DFT results

At the HSE level, a threefold-coordinated Si with two O and one Si neighbours and an unpaired dangling bond, near the SiO₂/Si(110) interface (1.4 Å into the amorphous SiO2 from interface 1, total charge 0, reaction: Si• + NH3 → Si-NH2 + H) (remark: one path at one site in one model; the released atom ends up bonded, not free; an end point may not be fully relaxed; more than one step, with one saddle converged; not checked against measurements) shows an energy at the top of the minimum-energy path relative to the unreacted neutral dangling bond and isolated NH₃ of 0.68 eV.

At the LC-ωPBE level, silicon dangling bond with two N neighbors and one O neighbor, near the interface between Si(001) and Si₂N₂O (3.4 Å into the amorphous Si2N2O from interface 2, total charge 0, reaction: Si• + NH3 → Si-NH2 + H) (remark: one path at one site in one model; the bonds that change differ from those named; the released atom ends up bonded, not free; an end point may not be fully relaxed; not checked against measurements) shows an energy at the top of the minimum-energy path relative to the unreacted neutral dangling bond and isolated NH₃ of 1.96 eV.

According to HSE, a near-interface Si dangling bond with three C neighbours in SiO₂ on the polar 4H-SiC surfaces (0.8 Å into the 4H-SiC from interface 1, the Si face, (0001), of 4H-SiC against SiO2, total charge 0, reaction: Si• + NH3 → Si-NH2 + H) (remark: one path at one site in one model; an end point may not be fully relaxed; more than one step, with one saddle converged; not checked against measurements) has an energy at the top of the minimum-energy path relative to the unreacted neutral dangling bond and isolated NH₃ of 2.58 eV.

At the HISS level, a threefold-coordinated Ge atom with one dangling bond and three O neighbours, near the interface between GeO₂ and Ge(001) (3.7 Å into the amorphous GeO2 from interface 2, total charge 0, reaction: Ge• + NH3 → Ge-NH2 + H) (remark: one path at one site in one model; the bonds that change differ from those named; an end point may not be fully relaxed; not checked against measurements) shows an energy at the top of the minimum-energy path relative to the unreacted neutral dangling bond and isolated NH₃ of 1.32 eV.

At the HSE level, a Si dangling bond (backed by three Si) near the interface of HfO2 on Si(001) (0.7 Å into the Si from interface 2, the lower (001) face of Si against HfO2, total charge 0, reaction: Si• + NH3 → Si-NH2 + H) (remark: one path at one site in one model; the released atom ends up bonded, not free; more than one step, with one saddle converged; not checked against measurements) shows an energy at the top of the minimum-energy path relative to the unreacted neutral dangling bond and isolated NH₃ of 0.58 eV.

According to r2SCAN+rVV10, a Si dangling bond with three Si back-bonds near the SiO₂/Si₀.₇₅Ge₀.₂₅(001) interface, the Si₀.₇₅Ge₀.₂₅ strained to Si (0.8 Å into the Si0.75Ge0.25 from interface 2, total charge 0, reaction: Si• + NH3 → Si-NH2 + H) (remark: one path at one site in one model; the bonds that change differ from those named; the released atom ends up bonded, not free; not checked against measurements) has an energy at the top of the minimum-energy path relative to the unreacted neutral dangling bond and isolated NH₃ of 0.92 eV.

According to LC-ωPBE, a Si dangling bond (backed by one Ge, one O and one Si) near the interface of HfO₂/SiO₂ on Si₀.₇₅Ge₀.₂₅(001) strained to Si (0.6 Å into the Si0.75Ge0.25 from interface 1, the upper (001) face of Si0.75Ge0.25 against SiO2, total charge 0, reaction: Si• + NH3 → Si-NH2 + H) (remark: one path at one site in one model; the bonds that change differ from those named; the released atom ends up bonded, not free; not checked against measurements) has an energy at the top of the minimum-energy path relative to the unreacted neutral dangling bond and isolated NH₃ of 0.78 eV.

At the r2SCAN+rVV10 level, a Ga dangling bond back-bonded to three N atoms near the Al₂O₃/Al₀.₂₅Ga₀.₇₅N(0001) interface (0.9 Å into the Al0.25Ga0.75N from interface 1, the Ga face, (0001), of Al0.25Ga0.75N against Al2O3, total charge 0, reaction: Ga• + NH3 → Ga-NH2 + H) (remark: one path at one site in one model; the released atom ends up bonded, not free; not checked against measurements) shows an energy at the top of the minimum-energy path relative to the unreacted neutral dangling bond and isolated NH₃ of 1.70 eV and an energy change from the isolated neutral dangling bond and gaseous NH₃ to the final state of 1.32 eV.

According to HSE, a Ga dangling bond (backed by two As and one O) near the interface of Al2O3 on Ga-terminated GaAs(001) (0.5 Å into the GaAs from interface 2, the lower cation-terminated (001) face of GaAs against Al2O3, total charge 0, reaction: Ga• + NH3 → Ga-NH2 + H) (remark: one path at one site in one model; the released atom ends up bonded, not free; not checked against measurements) has an energy at the top of the minimum-energy path relative to the unreacted neutral dangling bond and isolated NH₃ of 1.34 eV and an energy change from the isolated neutral dangling bond and gaseous NH₃ to the final state of 0.91 eV.